DFT results

[r2SCAN-D4//PBE0-D3(BJ)] gas-phase reaction [AlH2(NH2)]2 → 2 AlH2(NH2) (remark: not checked against measurements): dissociation enthalpy at 298 K = 241.4 kJ mol⁻¹
[r2SCAN+rVV10] tetragonal (P4mm) PbTiO3(001) sandwiched between SrO-terminated SrMoO3(001) electrodes under short-circuit conditions, 17 cation planes thick, ending in TiO2, cubic perovskite SrMoO3 strained to fit the film, abrupt single-domain model, planes counted from the interface that the polarization points away from (remark: not checked against measurements): average Bader charge of the cations in cation plane 7 = 2.31 e, average Bader charge of the cations in cation plane 8 = 1.43 e, average Bader charge of the cations in cation plane 9 = 2.31 e, average Bader charge of the cations in cation plane 10 = 1.43 e, average Bader charge of the cations in cation plane 11 = 2.30 e, average Bader charge of the cations in cation plane 12 = 1.43 e
[ωB97M-V//ωB97X-D3(BJ)] gaseous Ta(OEt)3, name: triethoxotantalum (remark: the ion is at best metastable): Ta 5d character of the excess-electron orbital in the relaxed anion = 82 %, Ta 6s character of the excess-electron orbital in the relaxed anion = 6 %, proportion of the additional electron's orbital in the relaxed negative ion not described by the free atoms' occupied shells = 6 %, root-mean-square orbital radius r_rms of the excess electron (relaxed anion) = 1.6 Å
[rev-vdW-DF2] CHCHCCHO on Ir(111): net Bader charge of the adsorbate = -0.71 e, ΔΦ upon adsorption (1 adsorbate per 1.03 nm²) = -0.63 eV, ω_max of the adsorbate (harmonic) = 3011 cm-1
[PBE0-D3(BJ)//ωB97X-D3(BJ)] Nb(CH3)3Cl2 + AlH3 → NbH(CH3)3Cl + AlH2Cl (gas-phase ligand exchange) (remark: not checked against measurements): molar reaction enthalpy ΔrH at T = 298 K = 1.9 kJ mol⁻¹
[rev-vdW-DF2 with HSE06 band edges] α-quartz SiO2 in P3221, no. 154, point defect Cr_Si, Δμi = 0 for all elements, relative to the elemental phases (remark: not checked against measurements): defect formation energy with EF halfway between the VBM and CBM = 3.70 eV, energetically most favorable charge state, Fermi level halfway between VBM and CBM = 0.00 e
[r2SCAN+rVV10] NO/Si(100)-(2×1)-Cl (one Cl bonded to each dimer atom), undissociated, 0.85 molecules/nm² (remark: the gap nearly closes, so it's sensitive to the cell and method; at best metastable, as a reacted form is lower in r2SCAN+rVV10): net Bader charge of the adsorbate = 0.00 e, ΔE_vac on adsorption = -0.04 eV, adsorbate magnetic moment, Hirshfeld spin analysis, magnitude = 0.98 μ_B
[RPBE//rev-vdW-DF2] reaction Ru(CH2CHCHCH2)(CO)3(g) + 3 CH3OH(g) → Ru(s) + CH2CHCHCH2(g) + 6 HCHO(g) (remark: this method missed its lab check, putting depositions too far uphill): ΔE_rxn (electronic) = 4.64 eV, reaction free energy at 200 °C with each gas at 1 bar = 2.02 eV, reaction free energy at 300 °C with each gas at 1 bar = 1.57 eV, reaction free energy at 400 °C with each gas at 1 bar = 1.14 eV
[r2SCAN+rVV10] SiF4 adsorbed on TiN(111), with a full layer of O in the places of the next N, and H on one O in three, coverage 1.08 per nm², intact (remark: an idealized termination): net Bader charge of the adsorbate = -0.02 e, change in surface work function due to the adsorbate = 0.22 eV
[HSE06 on r2SCAN geometries] In-Ga-Zn oxide (amorphous, 10:1:1 metal atomic ratio), O atom (bonded to 3 In and 1 Ga; 2.86 Å from the defect) at an O vacancy holding one H (charge +1; as H on metal; the missing O was bonded to 4 In; nearest metals In at 2.0 Å, In at 2.3 Å, In at 2.6 Å, In at 2.7 Å and Ga at 3.4 Å) (remark: such values missed their lab check; a learned potential made the glass): C_Q(¹⁷O) = 1.33 MHz
[ωB97M-V//ωB97X-D3(BJ)] dissociative electron attachment to gas-phase TaHF4 yielding F⁻ and TaHF3 (remark: not checked against measurements): thermodynamic energy threshold E_thr at 0 K = 2.68 eV
[r2SCAN+rVV10] a-Ta2O5 with an OH site density of 4.7 sites/nm², H2O adsorbed on a full inhibitor layer of acetylacetone (enol) (bound by Hacac + OH* → C5H7O2* + H2O; 3.1 per nm²), lateral cell area: 1.27 nm² (remark: one patch of a glass that a learned potential made; the slab has a lower form): adsorption-induced dipole moment per cell, positive if its positive end points away from the surface = -0.22 e Å, zero-point energy correction to the adsorption energy = 0.09 eV, harmonic-limit adsorption entropy at 250 °C, 1 bar = -131 J/(mol K)
[ωB97X-D3(BJ)] the gas-phase oxidative addition NbCp(CO)3 + SiH4 → NbH(SiH3)Cp(CO)3: singlet TS entropy with respect to the isolated reactants (step 2 of 2, 298 K, 1 bar) = -150.8 J/(mol K), ZPE contribution to ΔH‡ referenced to infinitely separated reactants (singlet channel, step 2 of 2) = 3.7 kJ mol⁻¹
[PBEsol + Landauer transport] S solutes at the symmetric Σ3 (111)[1-10] tilt boundary in bcc Mo, interstitial solute, N/A = 2.91 nm⁻² (remark: the same calculation in r2SCAN missed its lab check on pure metals' clean boundaries; may not be converged): change in specific resistance relative to the clean grain boundary = 0.175 fΩ m², specific resistance = 0.947 fΩ m², mean electron reflection probability = 54.2 %, conductance per area from the Landauer formula = 0.5728 ×10¹⁵ S/m²
[HSE06 on r2SCAN geometries] amorphous-phase InGaZnO4, Zn atom (bonded to 5 O; 2.84 Å from the defect) at interstitial H (charge -1; as H on metal; nearest metals Zn at 1.6 Å, In at 2.1 Å, Zn at 2.8 Å, In at 3.0 Å and Ga at 3.3 Å) (remark: such values missed their lab check; a learned potential made the glass; usually not the lowest form at this charge): ⁶⁷Zn quadrupolar coupling constant C_Q = 21.0 MHz
[r2SCAN+rVV10] Si impurity replacing Zr at the 180° DW on (010) in the polar o-phase (Pca2_1) of ZrO2, same tetragonal distortion in both domains, no polar-layer offset, q = 0, defect at nonpolar parent coordinates (0, 0, 0), 54 Å² of DW per defect: shortest bond length of Si at its most favorable position at the domain wall = 1.67 Å, net Bader charge of Si at its preferred position at the wall = 3.30 e, shortest silicon bond in the energetically preferred domain = 1.67 Å, net Bader charge of Si in the lower-energy domain = 3.30 e
[r2SCAN + transition-state theory] O vacancy that has trapped two H in amorphous In–Ga–Zn oxide of composition In:Ga:Zn = 1:1:2, site-averaged (remark: a learned potential made the glass; not checked against measurements; in r2SCAN it would probably ionise first at some sites): log10 of the lowest-barrier reaction rate (per second) from two H on metals to one H on metal and a hydroxyl at 100 °C in charge state 0 = 0.4, log10 of the lowest-barrier reaction rate (per second) from two H on metals to one H on metal and a hydroxyl at 250 °C in charge state 0 = 4.0, log10 of the lowest-barrier reaction rate (per second) from two H on metals to one H on metal and a hydroxyl at 400 °C in charge state 0 = 6.1
[ωB97X-D3(BJ)] gaseous CH3CO⁺, singlet, cation of: acetyl radical: carbon–hydrogen bond length = 1.097 Å, C–C interatomic distance = 1.435 Å, carbon–oxygen bond length = 1.111 Å
[transition-state theory on HSE06-D3(BJ)//r2SCAN+rVV10 (no better than guessing on published processes)] (100)-oriented Cu2O carrying 5.6 OH/nm² in bridge sites (simulating copper's native oxide) relative to an amorphous SiO2 substrate carrying 4.1 OH/nm², initial uptake of WF6 with no inhibitor, 10 Pa precursor partial pressure (remark: r2SCAN+rVV10 missed its lab check on sticking probabilities; first steps on ideal surfaces, not a film's selectivity; one patch of a glass that a learned potential made; the slab has a lower form; this approach missed its lab check on selectivity): log₁₀ of the uptake-rate ratio of oxidized Cu to SiO2 at 250 °C = 1.3, log₁₀ of the uptake-rate ratio of oxidized Cu to SiO2 at 400 °C = 1.2, log₁₀ of the uptake-rate ratio of oxidized Cu to SiO2 at 550 °C = 1.2
[HSE06 hybrid DFT] complex of one oxygen vacancy and one added sulfur atom near the boundary between an amorphous Al2O3 film and bixbyite-phase In2O3(001), 0.1 Å deep in a-Al2O3, measured from interface 1 (remark: one site in one model): integrated spin density in charge state +2 = 0.00 μ_B, nearest-neighbor distance of the S atom, to O, charge state +2 = 1.655 Å, intrinsic atomic orbital (IAO) partial charge of S in charge state +2 = 0.28 e
[HISS] Sn on Ga's site near the interface of amorphous Al2O3 on amorphous InGa3Zn2O8, 0.7 Å into the amorphous InGa3Zn2O8 from interface 1 (remark: one site in one model; the glass itself may hold the carrier; includes a wider rearrangement of the stack; the same calculation in HSE06 missed its lab check): ε(+1/-1) − E_VBM, a-InGa3Zn2O8 = 3.49 eV
[r2SCAN+rVV10] short-circuited TiN(111)/Hf0.5Zr0.5O2(001)/TiN(111) capacitor with a polar Pca2_1 film and Ti-terminated electrodes, 8 cation planes thick, ordered alloy, rock-salt TiN strained to fit the film, abrupt single-domain model, polarization counted from cubic fluorite, with 1/6 O removed for each outermost cation at its top interface, polarized away from the top interface, at the interface that the polarization points away from (remark: not checked against measurements; the film became distorted at an interface): interfacial O–Ti contact density (O in the film, Ti in the electrode) = 18.9 per nm², min. contact length (film O to electrode Ti) = 2.05 Å, mean contact distance between the film's oxygen and the electrode's titanium atoms = 2.16 Å, interfacial Hf–Ti contact density (Hf in the film, Ti in the electrode) = 12.6 per nm², min. contact length (film Hf to electrode Ti) = 2.90 Å, mean contact distance between the film's hafnium and the electrode's titanium atoms = 3.40 Å
[r2SCAN meta-GGA] (Gd, Ta) co-doped monoclinic HfO2 (P21/c) with 3.12% Gd and 3.12% Ta on the cation sites, zero pressure, one Hf30GdTaO64 SQS (remark: not checked against measurements): pseudocubic lattice parameter, shortest axis = 5.122 Å, median of the three pseudocubic lattice parameters = 5.190 Å, largest pseudocubic lattice parameter = 5.300 Å
[HSE06 on r2SCAN+rVV10 geometries] Ca-doped polar orthorhombic ZrO2 (Pca2₁) with Ca on 3.12% of cation sites and charge-compensating vacancies on 1.56% of O sites, film orientation (111), biaxial strain +1%, one Zr31CaO63 SQS, switching path: uniform, via tetragonal: calculated band gap (at the transition state) = 5.38 eV